DFT results

r2SCAN+rVV10 shifted to the HSE06 gap gives Ga2InTlI4 (space group P2/m) a nb(589 nm) of 3.11, a refractive index at 589 nm for light polarized along a of 3.11 and a refractive index at 589 nm normal to the ab plane of 3.13.
r2SCAN+U predicts that dititanium trioxide (Ti2O3) (space group P-1) has an elastic tensor component C11 of 337 GPa, an elastic tensor component C12 of 163 GPa, an elastic tensor component C13 of 154 GPa, an elastic tensor component C22 of 246 GPa, an elastic tensor component C23 of 124 GPa and an elastic tensor component C33 of 218 GPa.
r2SCAN+rVV10 gives OsK2COBr5 (space group Pnma) an energy separation to the next valence band of the same spin of 0.00 eV.
r2SCAN gives ZnSr2PN (space group P21/m) an elastic tensor component C46 of 3.7 GPa.
r2SCAN+rVV10 gives Zn2HgCl6 (space group C2/c) a formation energy from the elements of -1.20 eV per atom.
r2SCAN gives La3Ag3Ga8 (space group Immm) a real part of the dielectric constant at a wavelength of 633 nm of 0.90 and an optical dielectric constant (imaginary part, 633 nm) of 28.
r2SCAN+rVV10 predicts that ThLiRbS3 (space group Cmcm) has a V/N of 26.5 A^3/atom.
r2SCAN gives Eu2GeRuO8 (space group P1) a magnetization of 1.08 T.
r2SCAN+U+rVV10 predicts that MnSrRb2I6 (space group R-3) has a mean atoms-in-molecules (AIM) basin volume for Rb of 32.5 Å^3, a mean atoms-in-molecules (AIM) basin volume for Sr of 20.2 Å^3, a mean atoms-in-molecules (AIM) basin volume for Mn of 13.6 Å^3 and a mean atoms-in-molecules (AIM) basin volume for I of 54.8 Å^3.
r2SCAN gives YZrPt (space group Pnma) an imaginary part of the interband dielectric function at 0.5 eV of 54, an imaginary part of the interband dielectric function at 0.75 eV of 30, an imaginary part of the interband dielectric function at 1 eV of 24, an imaginary part of the interband dielectric function at 1.25 eV of 22, an imaginary part of the interband dielectric function at 1.5 eV of 20 and an imaginary part of the interband dielectric function at 2 eV of 18.
r2SCAN+rVV10 gives C4H10O2SSn (space group Pnma) a volumetric mass density of 2.06 g/cm3.
r2SCAN+rVV10 predicts that TlLiCl4 (space group C2/m) has an elastic tensor component C44 of 13.8 GPa, an elastic tensor component C55 of 12.0 GPa, an elastic tensor component C66 of 7.2 GPa, an elastic tensor component C15 of -2.6 GPa, an elastic tensor component C25 of -1.5 GPa and an elastic tensor component C35 of -8.8 GPa.
r2SCAN+U predicts that Fe3Ni2P6TeO24 (space group R3) has an average Ni Bader charge of 1.46 e, an average Fe Bader charge of 2.07 e, an average P Bader charge of 3.89 e, an average Te Bader charge of 2.89 e and an average O Bader charge of -1.47 e.
r2SCAN gives Ag2LaBa (space group P21/m) a DOS(EF) of 0.92 per eV per atom.
r2SCAN gives InZn2Ni (space group Cmcm) a spectral width of the hyperbolic regime of 0.00 eV and an avg. Im ε_inter for λ from 800 to 2500 nm of 40.
r2SCAN predicts that In3Ti2Zr2 (space group Cmmm) has a formation energy from the elements of -0.29 eV per atom.